First-principles data

Q: What does r²SCAN give for Y2HoCs3Se6 in C2/m, monoclinic (remark: doubtful: it includes the strain energy of another functional's geometry)?
A: The energy of mixing from HoCsSe2 and YCsSe2 in the R-3m structure is -0.604 meV/atom.